Calculated properties

r2SCAN ΔSCF on r2SCAN+rVV10 geometries predicts that a surface Mo atom (bonded to 10 Mo, and to O of the adsorbate; level with the adsorbate-free surface's top heavy atom; one of 2 alike) beside intact adsorbed acetone on bare Mo(110) (coverage 0.89 per nm²) has a core-level Mo 3d5/2 binding energy (from the Fermi level, calibrated to one measured line) of 227.83 eV, a core-level Mo 3d5/2 binding-energy shift (relative to the substrate's own line) of -0.06 eV, an initial-state part of the Mo 3d5/2 shift (relative to the substrate's own line) of 0.06 eV and a final-state (screening) part of the Mo 3d5/2 shift (relative to the substrate's own line) of -0.12 eV.
LC-ωPBE-D3(BJ)/SMD//B3LYP-D4 gives Si–N bond cleavage in the silicon oxynitride cluster model Si(OSiH3)(NH2)2-NHSiH3 by HF2⁻ in aqueous solution (3 further explicit waters, etchant at 1 mol/L, associative path) (remark: this method missed its lab check; in ωB97M-V/SMD it lies below a neighboring minimum, so is no barrier from that side) a Gibbs energy of the second transition state relative to the separated reactants (H transfer, 25 °C) of 44.4 kJ/mol and a Gibbs energy of the third transition state relative to the separated reactants (H transfer, 25 °C) of 46.7 kJ/mol.
transition-state theory on optB88-vdW//r2SCAN+rVV10 gives the reaction O-H* + Hf(OtBu)4 → O-Hf(OtBu)3* + tBuOH (Hf(OtBu)4 = tetrakis(tert-butoxo)hafnium) at a full inhibitor layer of butanethiol (bound by BuSH + OH* → C4H9S* + H2O; 3.3 per nm²), less one molecule per cell, on OH-terminated amorphous HfO2 (6.7 OH nm⁻²) (1.19 nm² cell, gas at 10 Pa) (remark: not checked against measurements; an unconfirmed saddle; crowded by its periodic images; one patch of a glass that a learned potential made; the separated products may be too high; with estimated vibrations) a log10 of the net rate per site in s⁻¹, ignoring competing reactions (150 °C) of 4.1, a log10 of the net rate per site in s⁻¹, ignoring competing reactions (250 °C) of 3.2 and a log10 of the net rate per site in s⁻¹, ignoring competing reactions (350 °C) of 1.7.
ωB97M-V//ωB97X-D3(BJ) predicts that the gas-phase dissociative ionization e⁻ + AlH2(NMe2) → AlH2⁺ + NMe2 + 2 e⁻ (remark: not checked against measurements) has a thermochemical threshold energy at 0 K of 11.08 eV.
r2SCAN+rVV10 predicts that the reaction N-H* + HfCp2Me2 → N-Hf(C5H5)2Me* + CH4 (HfCp2Me2 = bis(cyclopentadienyl)dimethylhafnium) on AlN(0001) with a mixed 3:1 NH2:NH3 termination, one group on every top Al atom (1.00 nm² cell) (remark: this method missed its lab check on barriers; a higher saddle may lie on the way; an approximate top, which may be no true saddle; the polar slab has an unscreened field; the saddle may be that of another motion) has an activation barrier (from the adsorbed state) of 2.32 eV and a transition-state energy (relative to the separated reactants) of 1.63 eV.
RPBE predicts that the Si adatom on Si/V-terminated C40 VSi2(11-20) (ideal cut, lowest-energy termination) (remark: the same calculation in r2SCAN missed its lab check on pure metals' adatoms; uses lower magnetic states in which it wasn't relaxed; this ideal face wouldn't be stable in equilibrium) has a migration barrier (along [001]) of 1.34 eV and a migration barrier (across [001]) of 0.93 eV.
r2SCAN+rVV10 predicts that the initially bare (110) surface of rutile SnO2 after exchanging 7.0 oxygen atoms per square nanometer for 2 chlorine atoms apiece (1.29 nm² cell) (remark: a rebuilt layer, which a real surface needn't reach; sensitive to the slab's thickness) has a number of broken back bonds in the cell of 1.
DFT (r2SCAN) predicts that the 13 non-hydroxyl O atoms (those within 4 Å of the defect) at interstitial H (charge +1; as a hydroxyl; nearest metals Ga at 2.4 Å, Ga at 2.6 Å, Zn at 2.7 Å, Zn at 2.9 Å and In at 3.2 Å) in amorphous InGaZnO4 with a low mass density of 4.75 g cm⁻³ (remark: not checked against measurements; a learned potential made the glass; without the cell's charged background, about 0.2 eV higher per unit of positive charge) has a mean initial-state O 1s binding-energy shift (relative to the same atoms without the defect) of 0.18 eV.
rev-vdW-DF2//r2SCAN+rVV10 gives the ligand transfer O* + SF4 → O-SF3* + F*, which hands F to a top Co atom (originally bonded to 5 O) on bare CoO(100) surface (1.42 nm² cell) (remark: not checked against measurements; a surface atom is also pulled from its site) an adsorption energy before reaction (negative if bound) of -1.97 eV.
RPBE//rev-vdW-DF2 predicts that the reaction chd* → cyclo[CH2CHCHCHCHCH]* + H* on Ir(111) precovered with 11.6 F per nm² (1.03 nm² cell, chd: 1,3-cyclohexadiene) (remark: any barrier to entering the layer is left out) has an energy of the transition state relative to the gas-phase reactant of -0.07 eV.
transition-state theory on HSE06-D3(BJ)//r2SCAN+rVV10 gives the reaction O-H* + CoCp2 → O-Co(C5H5)* + CpH (CoCp2 = bis(cyclopentadienyl)cobalt) at a full inhibitor layer of (dimethylamino)trimethylsilane (bound by SiMe3(NMe2) + H* → SiC3H9* + C2H7N; 2.8 per nm²), less one molecule per cell, on OH-terminated amorphous SiO2 (4.1 OH nm⁻²) (1.45 nm² cell, gas at 10 Pa) (remark: not checked against measurements; its electronic state is in doubt; one patch of a glass that a learned potential made; the slab has a lower form; with estimated vibrations) a log10 of the net rate per site in s⁻¹, ignoring competing reactions (150 °C) of -11.4, a log10 of the net rate per site in s⁻¹, ignoring competing reactions (250 °C) of -9.5 and a log10 of the net rate per site in s⁻¹, ignoring competing reactions (350 °C) of -8.2.
HSE06 on r2SCAN geometries predicts that a Zn atom (bonded to 4 O; 3.69 Å from the defect) at interstitial H (charge -1; as H on metal; nearest metals Zn at 1.7 Å, Zn at 1.8 Å, In at 2.1 Å, Zn at 3.1 Å and Zn at 3.7 Å) in amorphous In-Zn mixed oxide with a molar In-to-Zn ratio of 1:2 (remark: such values missed their lab check; a learned potential made the glass; usually not the lowest form at this charge) has a quadrupole coupling C_Q of ⁶⁷Zn of 42.2 MHz.
B2GP-PLYP-D3(BJ)//ωB97X-D3(BJ) gives the gas-phase dissociation AlCl2(NH2) → AlCl2 + NH2 (remark: not checked against measurements) a bond dissociation energy at 0 K of 4.54 eV.
PBEsol ΔSCF on r2SCAN+rVV10 geometries predicts that a C atom (bonded to 3 H and C) of intact adsorbed EtSH on bare NiAl(110) (coverage 1.08 per nm²) (remark: not checked against measurements; the hole is probably overscreened in this small cell; a charge-transfer final state, so the main line may lie higher) has a core-level C 1s binding-energy shift (relative to C bonded to 3 H and C in gaseous EtSH, after adding the adsorbate-free surface's work function) of -0.27 eV.
RPBE-D3//r2SCAN+rVV10 gives Mo(CO)6 adsorbed on Si(111), with one H on each top Si atom (coverage 0.87 per nm², intact) (remark: not checked against measurements) an adsorption energy (negative if bound) of -0.32 eV.
DFT (r2SCAN) gives scandium trialuminide (space group Pm-3m) (L12 structure, in tension along [100], other stresses relaxed) (remark: not checked against measurements; approximate; only a few wavevectors were tested) a true stress at the first instability (by a soft phonon) of 15.3 GPa and an engineering tensile strain at the first instability of 13.1 %.
HISS predicts that interstitial O in amorphous Ga-Zn oxide (Ga:Zn = 5:1) (at a site where it rests at charge 0 as a peroxide ion, with O bonded to Ga at 1.94 Å, Ga at 2.27 Å, and O bonded to Ga at 1.92 Å, Zn at 2.25 Å, Ga at 2.32 Å) (remark: a learned potential made the glass; not checked against measurements, and a related check on crystals missed; a single hole may be bound too weakly; one site in one model) has an effective correlation energy U of 0.22 eV.
RPBE//rev-vdW-DF2 predicts that the reaction OH* → H* + O* on N/Ti-terminated TiN(100) (remark: not checked against measurements) has a reaction energy (each species adsorbed separately) of 0.41 eV.
rev-vdW-DF2 predicts that bond scission in Si3H8* yielding SiH3SiH2SiH2* + H* on hexagonal MoSi2(10-11) terminated by Si atoms (remark: not checked against measurements; a bond is so stretched that an adsorbate may be little more than its pieces) has a reaction energy (each species adsorbed separately) of -1.23 eV.
HSE06 on r2SCAN+rVV10 geometries gives wurtzite AlN doped with 25% Sc on the cation sites ((0001) film at 0% biaxial strain, one quasi-random Al36Sc12N48 cell, lowest unconstrained path found for polarization reversal in 48 formula units) (remark: not checked against measurements) a switching barrier of 73.9 meV per formula unit.
DFT (r2SCAN) gives an O atom (bonded to 1 In, 1 Ga and 1 Zn; 3.68 Å from the defect) at interstitial H (charge -1; as a hydroxyl; nearest metals Ga at 2.6 Å, In at 2.7 Å, In at 2.8 Å, In at 2.9 Å and Zn at 2.9 Å) in amorphous InGaZnO_x (In/Ga/Zn molar ratio 1/4/1) (remark: not checked against measurements; a learned potential made the glass; metals trap two of the electrons, and in HSE06 such forms are almost never as stable as charge +1; includes a lasting rearrangement of the glass; without the cell's charged background, about 0.2 eV higher per unit of positive charge; with the core hole its sign may differ) an initial-state O 1s binding-energy shift (relative to its element's mean in the defect-free film) of -0.04 eV and an initial-state O 1s binding-energy shift (relative to the same atom without the defect) of 0.27 eV.
r2SCAN+rVV10 on rescaled rev-vdW-DF2 geometries gives tungsten replacing one host atom in the outermost plane of the copper (111) surface (remark: the same calculation in rev-vdW-DF2 missed its lab check on pure metals) a substitution energy (W taken from solid W, Cu returned to solid Cu) of 2.89 eV and a segregation energy (from the like site 4.1 Å deep, negative if this site is favored) of 0.53 eV.
TASK gives an N vacancy near the interface of Si3N4 on Si(001) (2.4 Å into the amorphous Si3N4 from interface 1, at a site bonded to 3 Si) (remark: one site in one model; includes a wider rearrangement of the stack; not converged with the cell's size; the same calculation in HSE06 missed its lab check) a transition level above valence band of Si (+1/-1) of 0.48 eV.
rev-vdW-DF2 predicts that the reaction Ta(CH3O)5(g) + 4 [AlCl3]2(g) + 7 H2(g) → Al3Ta(s) + 5 Al(CH3O)Cl2(g) + 14 HCl(g) (remark: this method missed its lab check, putting depositions too far uphill) has an electronic reaction energy of 17.64 eV, a reaction free energy with each gas at 1 bar (200 °C) of 12.08 eV, a reaction free energy with each gas at 1 bar (300 °C) of 10.95 eV and a reaction free energy with each gas at 1 bar (400 °C) of 9.85 eV.
r2SCAN+rVV10 gives P21/c ZrO2 with 18.8% of the cations replaced by Sc, charge-balanced by O vacancies at 4.69% site concentration (stress-free, one quasi-random Zr26Sc6O61 cell) a mean static permittivity (at fixed strain) of 18.4, a lowest principal static permittivity (at fixed strain) of 15.9, a middle principal static permittivity (at fixed strain) of 18.9 and a highest principal static permittivity (at fixed strain) of 20.4.
r2SCAN+rVV10 gives one Ne atom in non-crystalline SiCN hydrogenated to 39 at.% H (cell formula Si36N22C28H54) (at one cell's lowest site, centred 2.72 Å from the nearest atom of the undisturbed glass, closest contact Ne to H 2.73 Å, at rest) (remark: the glass is a bond-switching model) a harmonic wavenumber of the guest with the glass held still (highest mode) of 50 cm-1, a harmonic wavenumber of the guest with the glass held still (2nd highest mode) of 40 cm-1 and a harmonic wavenumber of the guest with the glass held still (3rd highest mode) of 30 cm-1.
r2SCAN+rVV10 gives the reaction C2H2(g) → C2H2* (addition to dangling bonds; one C atom bonds to each site) at neighbouring atoms of two dimers in one row (bare Ge and bare Ge) on clean Si(001)-2×1 (2.36 nm² cell) (remark: a state with two lone dangling bonds may have a lower, spin-polarized form) a length of the new C-Ge bond in the product (shorter of two) of 1.99 Å and a length of the new C-Ge bond in the product (longer of two) of 2.00 Å.
DFT (PBEsol) gives interstitial Cl in a heterostructure of monoclinic ZrO2(010) between TiN(001) electrodes carrying 5.5 extra O per square nanometre (2.3 Å from the electrode's outer plane at interface 1, 9.2×10¹³ per cm²) (remark: one site in one model) a number of Bader electrons that the electrode gains from the defect of -0.50 and a Bader charge of the Cl atom of -0.61 e.
HSE06-D3(BJ) on r2SCAN+rVV10 geometries gives a vdW stack of 4 MoS2 monolayers in AbA/CaC/AbA/BcB registry (sites lettered from the bottom, anions in capitals) (remark: not checked against measurements) an electrostatic potential step (vacuum above minus below) of -51.2 mV and an out-of-plane 2D polarization (positive upward) of -0.453 pC/m.
r2SCAN+rVV10 predicts that a free-standing rutile (P42/mnm) TiO2(001) slab with 5 cation layers (bare) (remark: this method missed its lab check) has a change from the bulk in the spacing between cation layers 1 and 2 (counted from the surface, mean of both faces) of -26.2 % and a change from the bulk in the spacing between cation layers 2 and 3 (counted from the surface, mean of both faces) of 12.9 %.
optB88-vdW//rev-vdW-DF2 predicts that the process Al(Me-amd)(C2H5)2_ad → Al(Me-amd)(C2H5)_ad + C2H5_ad on the Al/Co-terminated CoAl(110) slab (Me-amd: N,N'-dimethylacetamidinate) (remark: the same calculation in rev-vdW-DF2 missed its lab check) has an activation barrier from the adsorbed reactant of 0.37 eV and an energy of the transition state relative to the gas-phase reactant of -1.56 eV.
PBEsol in Quantum ESPRESSO on r2SCAN+rVV10 geometries predicts that the Pt(111)/w-GaN(0001)/Pt(111) capacitor in short circuit (8 cation planes thick, fcc Pt strained to fit the film, abrupt single-domain model) (remark: not checked against measurements) has an out-of-plane electric field in the film (negative if it opposes the polarization) of 0.4 MV/cm.